{"formula": "monoclinic KAgInCl6", "sg": "C2, no. 5", "case": "(100) surface, 3.5 Å film", "xc": "DFT-HSE06", "density of electronic states g(E) within roughly 0.2 eV on either side of the Fermi level [states/eV per atom]": 0.161}
{"formula": "Y3Rh2NiIn3", "sg": "P-62m", "xc": "DFT-HSE06", "density of electronic states g(E) within roughly 0.2 eV on either side of the Fermi level [states/eV per atom]": 0.469}
{"formula": "hexagonal Hf3RhPd2Al3", "sg": "P-62m, no. 189", "case": "(10-10) surface, 18.6 Å film", "xc": "DFT-PBEsol", "density of electronic states g(E) within roughly 0.2 eV on either side of the Fermi level [states/eV per atom]": 0.677}
{"formula": "Heusler ZrNi2Ga", "sg": "Fm-3m", "xc": "BEEF-vdW", "density of electronic states g(E) within roughly 0.2 eV on either side of the Fermi level [states/eV per atom]": 0.816, "mean Fermi velocity ⟨vF⟩ [10⁵ m/s]": 3.205}
{"formula": "tetragonal Ti5GaSb2", "sg": "I4/mcm, no. 140", "case": "(101) surface, 9.2 Å film", "xc": "DFT-HSE06", "density of electronic states g(E) within roughly 0.2 eV on either side of the Fermi level [states/eV per atom]": 0.550}
{"formula": "hexagonal CaYPt4In2", "sg": "P-6m2, no. 187", "case": "(11-20) surface, 4.5 Å film", "xc": "HSE12", "density of electronic states g(E) within roughly 0.2 eV on either side of the Fermi level [states/eV per atom]": 0.407}
{"formula": "orthorhombic YZn2Ge2", "sg": "Cmcm, no. 63", "case": "(001) surface, 4.0 Å film", "xc": "DFT-HSE06", "remark": "doubtful", "density of electronic states g(E) within roughly 0.2 eV on either side of the Fermi level [states/eV per atom]": 0.280}
{"formula": "Co5PdNi6", "sg": "Cmmm", "case": "(010) surface, 10.4 Å film", "xc": "DFT-PBEsol", "density of electronic states g(E) within roughly 0.2 eV on either side of the Fermi level [states/eV per atom]": 1.302, "spin polarization near the Fermi level [%]": -75.97, "maximum atom-resolved spin moment [μB]": 2.038}